Calculated properties

Compound	Space group	Functional	Result
triclinic Cu3K5O4	P-1, triclinic	r2SCAN+U	E_form -1.17 eV/atom
tetragonal DyLaO5S2Ti2	I4mm, tetragonal	r2SCAN meta-GGA	B_0 136 GPa